Calculated properties

sapphire (Al2O3), As(Al), charge -2, atom: Al with 6 O at 1.85 to 2.23 Å, 2.7 Å from the defect | HSE06 ΔSCF on r2SCAN geometries (remark: such values missed their lab check, which had only other elements) | core-level Al 2p binding-energy shift (relative to the perfect crystal) -0.63 eV